Calculated properties

MACE-MPA-0 (machine-learned potential) run on PbSiGe2 (Pmm2, no. 25), on the lattice of SnSiGe2 finished: B_0 = 72 GPa
LDA run on InGa2BN4 (P3m1) finished: computed VBM–CBM gap = 0.8 eV
PBE run on InAlGa2O6 (R3, no. 146) finished: m_e* = 0.23 m_0
GFN1-xTB (tight binding) run on SnSi2 (C2/m, no. 12), +2% uniaxial strain along [001], other dimensions held finished: strain-induced change in total energy = 3.397 meV per atom, uniaxial normal stress (compression negative) = 2.116 GPa